| compound | symmetry | system | theory | remark | result |
|---|---|---|---|---|---|
| LaIr<sub>2</sub>B<sub>2</sub>N | Fmmm | - | HISS | - | density of electronic states g(E) within roughly 0.4 eV on either side of the Fermi level 0.100 states/eV per atom |
| ZrMoS<sub>4</sub> | Pmmn | ε_[100] = +3.6%, uniaxial | rVV10 | - | density of electronic states g(E) within roughly 0.4 eV on either side of the Fermi level 0.627 states/eV per atom; strain energy 10.38 meV/atom; uniaxial stress σ (positive in tension) 4.159 GPa |
| MnPd<sub>3</sub>O<sub>6</sub> | Cmmm | - | r²SCAN+rVV10 | - | density of electronic states g(E) within roughly 0.4 eV on either side of the Fermi level 0.337 states/eV per atom; near-E<sub>F</sub> spin polarization -4.79 %; largest local magnetic moment (spin contribution) 4.059 Bohr magnetons |
| LaHf<sub>2</sub>Zn<sub>3</sub>In<sub>6</sub> | C2/m | - | AM05 | - | density of electronic states g(E) within roughly 0.4 eV on either side of the Fermi level 0.375 states/eV per atom |
| Co<sub>5</sub>Si | Amm2 | - | AM05 | - | density of electronic states g(E) within roughly 0.4 eV on either side of the Fermi level 1.227 states/eV per atom; near-E<sub>F</sub> spin polarization -53.57 %; largest local magnetic moment (spin contribution) 1.351 Bohr magnetons |
| Ta3W2Cu | P4/mmm | - | LDA | - | density of electronic states g(E) within roughly 0.4 eV on either side of the Fermi level 0.824 states/eV per atom |
| CrAl<sub>2</sub>ScN | P4/mmm | lattice parameters set to CrFe<sub>2</sub>ScN values | HSE06 | - | density of electronic states g(E) within roughly 0.4 eV on either side of the Fermi level 0.353 states/eV per atom; near-E<sub>F</sub> spin polarization 8.60 %; largest local magnetic moment (spin contribution) 3.049 Bohr magnetons |
| CrCo2Ni2 | C2/m | - | mBEEF | - | density of electronic states g(E) within roughly 0.4 eV on either side of the Fermi level 1.105 states/eV per atom; near-E<sub>F</sub> spin polarization -10.09 %; largest local magnetic moment (spin contribution) 2.584 Bohr magnetons |
| ZrNiSi | Pnma | - | LDA | - | density of electronic states g(E) within roughly 0.4 eV on either side of the Fermi level 0.493 states/eV per atom |
| Pb<sub>3</sub>Si<sub>3</sub>Ge<sub>2</sub> | Pmm2 | - | HSE06 | - | density of electronic states g(E) within roughly 0.4 eV on either side of the Fermi level 0.172 states/eV per atom; ΔE<sub>mix</sub> vs. Pmm2 Pb<sub>3</sub>Ge<sub>5</sub> and Pmm2 Pb<sub>3</sub>Si<sub>5</sub> 17.69 meV/atom |
| ordered Ta<sub>0.5</sub>Nb<sub>0.5</sub>Pd | P4/mmm | - | HSE06 | - | density of electronic states g(E) within roughly 0.4 eV on either side of the Fermi level 0.566 states/eV per atom; max. Γ phonon freq. (computed cell) 230.4 cm-1; ΔE<sub>mix</sub> vs. P4/mmm NbPd and P4/mmm TaPd -5.762 meV/atom |
| ScRhNi<sub>2</sub> | P4/mmm | - | HSE12 | doubtful: it relaxed to a cell whose proportions differ from the given one's by over 8% | density of electronic states g(E) within roughly 0.4 eV on either side of the Fermi level 0.244 states/eV per atom; near-E<sub>F</sub> spin polarization -20.65 %; largest local magnetic moment (spin contribution) 0.835 Bohr magnetons |
| Zr<sub>2</sub>Se | Cmcm | - | HSE06 | - | density of electronic states g(E) within roughly 0.4 eV on either side of the Fermi level 0.435 states/eV per atom |